Tl-doped 4H-SiC (P6₃mc, 1.3×10²¹ cm⁻³, 2.78% of C sites substituted) (ordered array of neutral impurities on hexagonal (h) sites, 4 nearest-neighbor Si, pure host's r2SCAN lattice, local symmetry 3m, spin-orbit coupling neglected) was studied in HSE06 on r2SCAN geometries (remark: not checked against measurements; another form is close in energy, and other methods may prefer it), where its CBM weight on Tl equals 6.5 % and its conduction band edge spin splitting (minority minus majority) equals 0.025 eV.